Computed values

Compound; Symmetry; Case; Functional; Remark; Result
Zr4C2SbS; P-6m2, No. 187; neutral missing S atom, 32 atoms per supercell; mBEEF; -; density of states within about 0.4 eV of the Fermi energy 0.399 states/eV per atom
CdSbO2F; P21/m; -; SevenNet-0+D3(BJ) (machine-learned potential); doubtful: the cell is unstable against strain in DFT; B0 52 GPa
Nb4Mo3Ru2; P-3m1, No. 164; -; PET-OMat-S (machine-learned potential); -; B0 225 GPa
Hf5NbRu4; P4/mmm, No. 123; -; optB88-vdW; doubtful: it includes the strain energy of another functional's geometry; ΔEf -0.7 eV atom⁻¹
Ca4Mg(001) slab; P-42_1c, No. 114; t_film = 7.7 Å; WC; -; density of states within about 0.2 eV of the Fermi energy 1.152 states/eV per atom
Cd2HgZnTe4; Amm2; Sb substituting for Te (next to 2 Cd and 2 Hg), 1 in 16; DFT (r2SCAN); -; "calculated width of the largest electronic gap close to EF 0.571 eV; calculated gap between the highest occupied and lowest unoccupied levels 0.000 eV"
Sn2S3Te; P3m1; Sb substituting for Te, 1 in 4; DFT (LDA); -; substitution energy E_sub 0.4 eV
La2Rh3Au; R-3m; neutral Au vacancy, 24-atom cell, from the pure elements; r²SCAN+SOC; -; defect formation energy 2.5 eV
Ga6Al2Se5S3; P3m1; neutral Se vacancy (site 4 of 5), 48-atom cell, from the pure elements; PET-OMAD-S+D3(BJ) (machine-learned potential); -; defect formation energy 2.4 eV
Rh4NiIn5(110) slab; P4/mmm, No. 123; t_film = 8.8 Å; r²SCAN+rVV10; -; calculated bandgap 0.0 eV
ordered GaP0.5Sb0.5; -; (010) surface slab, ~7 Å thick ({11-20} of the parent hexagonal lattice), outermost Ga replaced by Al; DFT (LDA); -; workfunction 4.6 eV
ZrTiSe2Te2; Pm; sheet, 1 layer; rVV10; -; ΔEf -0.8 eV atom⁻¹